Relaxed structures from a DFT study of interstitial Ti at the Lomer edge dislocation in Ge (Fd-3m)

They can include metastable forms and reference structures, such as a clean host or a free molecule. Learned potentials proposed many of the starting structures, and made any amorphous part.

The defect in the dipole's cell (Ge560Ti, charge +2, net moment 2 μB), relaxed in r2SCAN:
561
Lattice="19.962 -20.1924 -2.0262 19.9653 20.1924 1.9898 0 0 16.0607" pbc="T T T"
Ge 20.049 -18.036 -0.019
Ge 22.152 -16.59 -0.021
Ge 18.172 -16.549 -0.019
Ge 20.489 -12.271 -0.019
Ge 24.499 -12.272 -0.024
Ge 16.59 -12.21 -0.016
Ge 12.66 -12.091 -0.014
Ge 14.664 -10.765 -0.013
Ge 18.562 -10.79 -0.017
Ge 22.498 -10.821 -0.023
Ge 26.566 -10.849 -0.026
Ge 10.659 -10.749 -0.015
Ge 8.645 -6.77 -0.009
Ge 12.64 -6.77 -0.012
Ge 16.516 -6.609 -0.013
Ge 20.391 -6.491 -0.02
Ge 24.425 -6.455 -0.024
Ge 28.56 -6.313 -0.028
Ge 32.666 -6.313 -0.031
Ge 10.643 -5.474 -0.01
Ge 6.783 -5.261 -0.008
Ge 14.506 -5.265 -0.012
Ge 18.352 -5.057 -0.017
Ge 22.334 -5.036 -0.021
Ge 26.4 -4.964 -0.027
Ge 34.819 -4.956 -0.033
Ge 30.614 -4.785 -0.032
Ge 9.396 -1.311 -0.01
Ge 11.887 -1.313 -0.01
Ge 5.636 -0.82 -0.004
Ge 15.643 -0.823 -0.016
Ge 19.67 -0.756 -0.021
Ge 1.607 -0.745 -0.003
Ge 23.711 -0.699 -0.016
Ge 37.499 -0.693 -0.036
Ge 27.869 -0.584 -0.03
Ge 33.4 -0.559 -0.033
Ge 25.138 2.157 1.913
Ge 23.015 3.656 1.907
Ge 28.6 8.133 1.949
Ge 19.686 -19.443 1.989
Ge 22.335 -15.158 1.987
Ge 18.361 -15.134 1.99
Ge 20.397 -13.698 1.988
Ge 24.424 -13.738 1.983
Ge 16.53 -13.578 1.993
Ge 10.644 -9.421 1.998
Ge 14.661 -9.426 1.994
Ge 18.559 -9.398 1.991
Ge 22.497 -9.369 1.985
Ge 26.569 -9.346 1.982
Ge 30.608 -9.337 1.979
Ge 8.632 -8.099 1.999
Ge 12.659 -8.1 1.996
Ge 16.586 -7.98 1.993
Ge 20.488 -7.918 1.988
Ge 24.499 -7.922 1.983
Ge 28.582 -7.83 1.98
Ge 10.642 -4.173 1.998
Ge 6.87 -3.901 1.999
Ge 14.417 -3.905 1.996
Ge 18.165 -3.641 1.991
Ge 22.149 -3.603 1.986
Ge 26.273 -3.505 1.981
Ge 34.958 -3.496 1.975
Ge 30.631 -3.255 1.977
Ge 8.872 -2.597 1.998
Ge 12.415 -2.6 1.997
Ge 5.193 -2.217 2.003
Ge 16.093 -2.218 1.992
Ge 20.044 -2.157 1.989
Ge 24.074 -2.122 1.985
Ge 37.152 -2.109 1.971
Ge 28.259 -2.001 1.977
Ge 32.987 -1.972 1.975
Ge 8.272 1.971 2.001
Ge 13.006 1.969 1.994
Ge 4.105 2.112 2.005
Ge 17.169 2.108 1.989
Ge 21.172 2.135 1.982
Ge 36.065 2.22 1.973
Ge 28.848 2.562 1.976
Ge 32.387 2.602 1.975
Ge 10.638 3.241 1.997
Ge 6.301 3.497 2.001
Ge 14.974 3.496 1.993
Ge 19.08 3.602 1.983
Ge 26.879 3.917 1.955
Ge 34.39 3.909 1.975
Ge 30.602 4.166 1.966
Ge 8.618 7.826 1.999
Ge 12.666 7.826 1.995
Ge 16.745 7.922 1.991
Ge 20.753 7.947 1.965
Ge 24.658 7.978 1.973
Ge 10.641 9.335 1.997
Ge 14.676 9.346 1.994
Ge 18.735 9.386 1.989
Ge 22.69 9.41 1.987
Ge 26.582 9.431 1.988
Ge 24.736 13.59 1.983
Ge 16.83 13.743 1.992
Ge 20.862 13.705 1.988
Ge 22.899 15.139 1.986
Ge 18.92 15.162 1.989
Ge 20.048 -18.036 3.997
Ge 22.152 -16.59 3.994
Ge 18.172 -16.549 3.998
Ge 20.489 -12.271 3.996
Ge 24.499 -12.272 3.991
Ge 16.59 -12.21 4.001
Ge 12.661 -12.09 4.005
Ge 14.664 -10.765 4.002
Ge 18.561 -10.791 3.999
Ge 22.498 -10.821 3.993
Ge 26.567 -10.849 3.989
Ge 10.66 -10.748 4.012
Ge 8.645 -6.77 4.008
Ge 12.64 -6.77 4.004
Ge 16.515 -6.61 4.001
Ge 20.391 -6.492 3.995
Ge 24.425 -6.455 3.991
Ge 28.561 -6.313 3.988
Ge 32.667 -6.313 3.985
Ge 10.643 -5.474 4.005
Ge 6.783 -5.262 4.007
Ge 14.506 -5.265 4.003
Ge 18.351 -5.059 3.998
Ge 22.334 -5.036 3.994
Ge 26.401 -4.965 3.99
Ge 34.819 -4.956 3.983
Ge 30.615 -4.786 3.986
Ge 9.397 -1.31 4.005
Ge 11.889 -1.313 4.005
Ge 5.636 -0.82 4.011
Ge 15.646 -0.823 3.999
Ge 1.607 -0.745 4.013
Ge 19.681 -0.749 3.997
Ge 23.722 -0.704 3.993
Ge 37.499 -0.693 3.979
Ge 27.888 -0.592 3.99
Ge 33.401 -0.56 3.983
Ge 7.864 0.556 4.009
Ge 13.418 0.556 4.002
Ge 3.761 0.696 4.012
Ge 17.522 0.695 3.998
Ge 21.571 0.746 3.995
Ge 25.652 0.752 3.997
Ge 35.625 0.824 3.981
Ge 29.392 1.289 3.986
Ge 31.879 1.314 3.986
Ti 24.991 3.637 4
Ge 10.64 4.775 4.005
Ge 6.434 4.958 4.009
Ge 14.845 4.956 4.002
Ge 18.896 5.024 3.997
Ge 22.795 5.081 3.989
Ge 34.489 5.265 3.984
Ge 26.884 5.372 3.98
Ge 30.65 5.444 3.987
Ge 8.59 6.309 4.006
Ge 12.688 6.309 4.003
Ge 16.812 6.459 4
Ge 20.783 6.555 3.996
Ge 24.747 6.609 3.992
Ge 32.629 6.774 3.986
Ge 28.745 6.868 3.993
Ge 14.684 10.848 4.002
Ge 18.75 10.833 3.999
Ge 22.693 10.804 3.992
Ge 26.59 10.775 3.99
Ge 24.665 12.221 3.991
Ge 16.747 12.278 4
Ge 20.761 12.28 3.995
Ge 12.67 12.363 4.003
Ge 19.105 16.594 3.998
Ge 23.085 16.555 3.995
Ge 21.208 18.04 3.995
Ge 19.686 -19.443 6.005
Ge 22.334 -15.157 6.002
Ge 18.357 -15.132 6.006
Ge 20.394 -13.698 6.003
Ge 24.423 -13.738 5.999
Ge 16.522 -13.58 6.009
Ge 10.648 -9.417 6.021
Ge 14.661 -9.425 6.01
Ge 18.559 -9.397 6.007
Ge 22.498 -9.369 6
Ge 26.569 -9.345 5.997
Ge 30.608 -9.337 5.994
Ge 8.629 -8.103 6.012
Ge 12.662 -8.097 6.013
Ge 16.587 -7.98 6.008
Ge 20.488 -7.918 6.004
Ge 24.499 -7.922 5.999
Ge 28.582 -7.83 5.996
Ge 10.643 -4.173 6.013
Ge 6.87 -3.902 6.014
Ge 14.417 -3.906 6.011
Ge 18.165 -3.641 6.003
Ge 22.149 -3.602 6.001
Ge 26.273 -3.505 5.998
Ge 34.958 -3.496 5.991
Ge 30.632 -3.255 5.996
Ge 8.872 -2.598 6.013
Ge 12.415 -2.6 6.013
Ge 5.193 -2.217 6.018
Ge 16.092 -2.219 6.008
Ge 20.044 -2.157 6.005
Ge 24.074 -2.122 6.002
Ge 37.152 -2.109 5.987
Ge 28.26 -2.002 6.003
Ge 32.987 -1.972 5.992
Ge 8.272 1.971 6.016
Ge 13.006 1.969 6.01
Ge 4.105 2.112 6.02
Ge 17.169 2.109 6.006
Ge 21.172 2.137 6.008
Ge 36.065 2.22 5.99
Ge 28.844 2.562 5.996
Ge 32.386 2.602 5.997
Ge 10.638 3.24 6.013
Ge 6.301 3.497 6.016
Ge 14.974 3.496 6.011
Ge 19.08 3.603 6.012
Ge 26.873 3.914 6.017
Ge 34.389 3.909 5.993
Ge 30.601 4.166 6.007
Ge 8.618 7.826 6.014
Ge 12.666 7.827 6.011
Ge 16.745 7.923 6.01
Ge 20.753 7.947 6.026
Ge 24.66 7.978 6.011
Ge 28.601 8.136 6.033
Ge 10.641 9.335 6.013
Ge 14.676 9.346 6.01
Ge 18.736 9.386 6.008
Ge 22.691 9.409 5.998
Ge 26.583 9.432 5.993
Ge 24.736 13.589 5.999
Ge 16.831 13.743 6.009
Ge 20.862 13.705 6.005
Ge 22.899 15.139 6.002
Ge 18.92 15.162 6.005
Ge 25.136 2.146 6.077
Ge 23.019 3.654 6.078
Ge 20.05 -18.036 8.012
Ge 22.153 -16.59 8.009
Ge 18.174 -16.549 8.013
Ge 20.488 -12.271 8.011
Ge 24.498 -12.272 8.006
Ge 16.588 -12.21 8.016
Ge 12.659 -12.088 8.019
Ge 10.647 -10.763 8.02
Ge 14.663 -10.765 8.017
Ge 18.561 -10.791 8.014
Ge 22.497 -10.821 8.008
Ge 26.566 -10.849 8.005
Ge 8.645 -6.772 8.021
Ge 12.641 -6.77 8.021
Ge 16.516 -6.609 8.016
Ge 20.391 -6.491 8.01
Ge 24.425 -6.455 8.006
Ge 28.561 -6.312 8.004
Ge 32.666 -6.313 8.002
Ge 10.642 -5.475 8.019
Ge 6.783 -5.262 8.022
Ge 14.506 -5.264 8.019
Ge 18.352 -5.057 8.013
Ge 22.334 -5.036 8.01
Ge 26.401 -4.964 8.007
Ge 34.818 -4.956 7.999
Ge 30.614 -4.785 8.006
Ge 9.396 -1.311 8.021
Ge 11.887 -1.314 8.021
Ge 5.636 -0.821 8.026
Ge 15.643 -0.823 8.015
Ge 19.67 -0.756 8.015
Ge 1.607 -0.746 8.028
Ge 23.711 -0.699 8.002
Ge 37.499 -0.694 7.995
Ge 27.872 -0.585 8.01
Ge 33.4 -0.559 8.001
Ge 7.864 0.555 8.024
Ge 13.417 0.555 8.018
Ge 3.761 0.695 8.028
Ge 17.518 0.694 8.015
Ge 21.552 0.741 8.02
Ge 35.625 0.823 7.998
Ge 29.381 1.299 8.018
Ge 31.872 1.311 8.005
Ge 10.64 4.775 8.021
Ge 6.433 4.958 8.024
Ge 14.845 4.957 8.018
Ge 18.904 5.037 8.018
Ge 22.879 5.101 8.048
Ge 26.737 5.278 8.022
Ge 34.477 5.267 8.001
Ge 30.615 5.474 8.008
Ge 8.589 6.308 8.022
Ge 12.688 6.308 8.019
Ge 16.814 6.456 8.017
Ge 20.83 6.511 8.025
Ge 24.731 6.624 8.022
Ge 28.618 6.771 8.014
Ge 32.612 6.773 8.002
Ge 14.684 10.848 8.018
Ge 18.75 10.833 8.018
Ge 22.697 10.8 8.01
Ge 26.587 10.769 8.007
Ge 24.667 12.22 8.007
Ge 16.747 12.278 8.016
Ge 20.764 12.276 8.009
Ge 12.67 12.363 8.02
Ge 19.105 16.594 8.013
Ge 23.085 16.555 8.01
Ge 21.208 18.04 8.01
Ge 25.634 0.772 8.086
Ge 19.686 -19.443 10.02
Ge 22.334 -15.157 10.017
Ge 18.357 -15.132 10.02
Ge 20.394 -13.698 10.018
Ge 24.423 -13.738 10.014
Ge 16.522 -13.58 10.024
Ge 10.643 -9.426 10.028
Ge 14.661 -9.425 10.024
Ge 18.559 -9.397 10.022
Ge 22.497 -9.369 10.015
Ge 26.568 -9.345 10.012
Ge 30.608 -9.337 10.009
Ge 8.633 -8.099 10.03
Ge 12.657 -8.103 10.026
Ge 16.586 -7.98 10.023
Ge 20.488 -7.917 10.019
Ge 24.499 -7.921 10.014
Ge 28.581 -7.83 10.011
Ge 10.64 -4.176 10.028
Ge 6.87 -3.903 10.03
Ge 14.417 -3.904 10.026
Ge 18.163 -3.643 10.021
Ge 22.15 -3.598 10.013
Ge 26.271 -3.5 10.012
Ge 34.957 -3.496 10.006
Ge 30.627 -3.249 10.013
Ge 8.871 -2.598 10.028
Ge 12.414 -2.603 10.028
Ge 5.193 -2.218 10.033
Ge 16.093 -2.218 10.023
Ge 20.041 -2.159 10.023
Ge 24.073 -2.114 10.018
Ge 37.152 -2.11 10.002
Ge 28.254 -1.991 10.026
Ge 32.986 -1.972 10.008
Ge 8.272 1.971 10.031
Ge 13.007 1.97 10.025
Ge 4.106 2.112 10.035
Ge 17.172 2.111 10.021
Ge 21.189 2.157 10.021
Ge 25.144 2.235 10.036
Ge 36.068 2.22 10.005
Ge 28.843 2.596 10.014
Ge 32.39 2.602 10.012
Ge 10.638 3.24 10.028
Ge 6.301 3.496 10.031
Ge 14.975 3.495 10.025
Ge 19.085 3.601 10.024
Ge 23.063 3.644 10.026
Ge 26.84 3.897 10.02
Ge 34.392 3.907 10.009
Ge 30.613 4.171 10.014
Ge 8.618 7.826 10.029
Ge 12.666 7.827 10.027
Ge 16.747 7.923 10.025
Ge 20.753 7.938 10.027
Ge 24.665 7.996 10.026
Ge 28.596 8.111 10.017
Ge 10.641 9.334 10.028
Ge 14.677 9.345 10.025
Ge 18.741 9.381 10.024
Ge 22.688 9.407 10.017
Ge 26.593 9.433 10.016
Ge 24.737 13.589 10.014
Ge 16.83 13.744 10.024
Ge 20.862 13.704 10.018
Ge 22.899 15.138 10.016
Ge 18.92 15.161 10.019
Ge 20.05 -18.036 12.027
Ge 22.153 -16.59 12.024
Ge 18.174 -16.549 12.027
Ge 20.488 -12.271 12.026
Ge 24.498 -12.272 12.022
Ge 16.588 -12.209 12.03
Ge 12.659 -12.087 12.033
Ge 10.648 -10.763 12.036
Ge 14.663 -10.764 12.032
Ge 18.561 -10.791 12.029
Ge 22.497 -10.821 12.023
Ge 26.566 -10.849 12.02
Ge 8.645 -6.773 12.039
Ge 12.64 -6.77 12.032
Ge 16.514 -6.612 12.032
Ge 20.392 -6.488 12.025
Ge 24.425 -6.454 12.021
Ge 28.56 -6.311 12.018
Ge 32.666 -6.313 12.016
Ge 10.642 -5.475 12.037
Ge 6.783 -5.263 12.038
Ge 14.506 -5.265 12.033
Ge 18.35 -5.06 12.029
Ge 22.337 -5.031 12.024
Ge 26.399 -4.962 12.02
Ge 34.819 -4.956 12.014
Ge 30.615 -4.786 12.017
Ge 9.396 -1.311 12.036
Ge 11.887 -1.314 12.035
Ge 5.636 -0.821 12.041
Ge 15.644 -0.823 12.03
Ge 1.607 -0.746 12.043
Ge 19.676 -0.748 12.027
Ge 23.72 -0.695 12.024
Ge 37.499 -0.693 12.01
Ge 27.839 -0.561 12.021
Ge 33.399 -0.556 12.014
Ge 7.864 0.555 12.039
Ge 13.417 0.555 12.032
Ge 3.761 0.695 12.043
Ge 17.519 0.694 12.028
Ge 21.562 0.745 12.025
Ge 25.604 0.811 12.025
Ge 35.624 0.824 12.011
Ge 29.373 1.304 12.018
Ge 31.865 1.31 12.017
Ge 10.64 4.775 12.035
Ge 6.433 4.958 12.039
Ge 14.847 4.958 12.032
Ge 18.909 5.04 12.028
Ge 22.885 5.071 12.023
Ge 26.749 5.276 12.018
Ge 34.477 5.268 12.015
Ge 30.613 5.478 12.017
Ge 8.589 6.308 12.037
Ge 12.689 6.308 12.034
Ge 16.817 6.455 12.031
Ge 20.845 6.502 12.027
Ge 24.731 6.609 12.021
Ge 28.617 6.777 12.02
Ge 32.611 6.774 12.016
Ge 14.684 10.848 12.033
Ge 18.749 10.834 12.029
Ge 22.693 10.804 12.023
Ge 26.593 10.777 12.021
Ge 24.666 12.219 12.021
Ge 16.747 12.279 12.031
Ge 20.762 12.279 12.026
Ge 12.671 12.362 12.035
Ge 19.106 16.593 12.028
Ge 23.085 16.554 12.025
Ge 21.208 18.039 12.025
Ge 19.686 -19.443 14.035
Ge 22.334 -15.157 14.032
Ge 18.357 -15.132 14.035
Ge 20.394 -13.698 14.033
Ge 24.423 -13.738 14.029
Ge 16.522 -13.58 14.038
Ge 10.648 -9.418 14.036
Ge 14.661 -9.426 14.04
Ge 18.56 -9.397 14.036
Ge 22.497 -9.369 14.03
Ge 26.568 -9.345 14.027
Ge 30.608 -9.337 14.024
Ge 8.629 -8.104 14.048
Ge 12.662 -8.098 14.04
Ge 16.586 -7.98 14.04
Ge 20.489 -7.917 14.033
Ge 24.499 -7.921 14.029
Ge 28.581 -7.83 14.025
Ge 10.642 -4.173 14.043
Ge 6.87 -3.902 14.045
Ge 14.416 -3.906 14.041
Ge 18.164 -3.643 14.034
Ge 22.15 -3.599 14.034
Ge 26.271 -3.5 14.027
Ge 34.957 -3.495 14.021
Ge 30.626 -3.249 14.022
Ge 8.871 -2.598 14.043
Ge 12.415 -2.6 14.043
Ge 5.193 -2.217 14.049
Ge 16.092 -2.219 14.037
Ge 20.042 -2.159 14.032
Ge 24.072 -2.115 14.03
Ge 37.152 -2.11 14.017
Ge 28.252 -1.991 14.016
Ge 32.986 -1.972 14.02
Ge 8.272 1.971 14.046
Ge 13.006 1.969 14.039
Ge 17.172 2.111 14.035
Ge 21.189 2.157 14.03
Ge 25.145 2.234 14.013
Ge 36.068 2.221 14.019
Ge 28.842 2.596 14.02
Ge 32.389 2.602 14.021
Ge 10.638 3.24 14.043
Ge 6.301 3.496 14.046
Ge 14.975 3.495 14.039
Ge 19.085 3.601 14.032
Ge 23.063 3.643 14.021
Ge 26.84 3.897 14.015
Ge 34.392 3.907 14.021
Ge 30.613 4.171 14.02
Ge 8.617 7.826 14.044
Ge 12.666 7.827 14.041
Ge 16.747 7.923 14.037
Ge 20.753 7.939 14.024
Ge 24.665 7.996 14.017
Ge 28.596 8.111 14.024
Ge 10.641 9.334 14.043
Ge 14.677 9.344 14.04
Ge 18.741 9.381 14.034
Ge 22.688 9.407 14.028
Ge 26.593 9.433 14.025
Ge 24.737 13.589 14.028
Ge 16.83 13.743 14.038
Ge 20.862 13.704 14.035
Ge 22.899 15.138 14.033
Ge 18.92 15.161 14.036
Ge 4.106 2.112 14.05
Ge 13.416 0.555 16.047
Ge 17.517 0.693 16.041
Ge 21.552 0.741 16.03
Ge 25.63 0.774 15.968
Ge 35.625 0.824 16.025
Ge 29.381 1.298 16.017
Ge 31.872 1.311 16.028
Ge 10.64 4.775 16.05
Ge 14.845 4.957 16.046
Ge 18.905 5.036 16.037
Ge 22.879 5.102 15.997
Ge 26.737 5.278 16.011
Ge 34.477 5.267 16.028
Ge 30.614 5.475 16.026
Ge 12.688 6.308 16.049
Ge 16.815 6.456 16.044
Ge 20.83 6.511 16.028
Ge 24.731 6.624 16.021
Ge 28.618 6.771 16.026
Ge 32.612 6.773 16.029
Ge 14.684 10.848 16.047
Ge 18.75 10.833 16.04
Ge 22.697 10.801 16.035
Ge 26.587 10.768 16.035
Ge 24.667 12.219 16.036
Ge 16.747 12.278 16.045
Ge 20.763 12.277 16.042
Ge 12.671 12.362 16.048
Ge 19.105 16.594 16.043
Ge 23.085 16.555 16.04
Ge 21.208 18.04 16.04
Ge 7.864 0.556 16.054
Ge 3.761 0.696 16.058
Ge 6.433 4.958 16.054
Ge 8.589 6.308 16.052
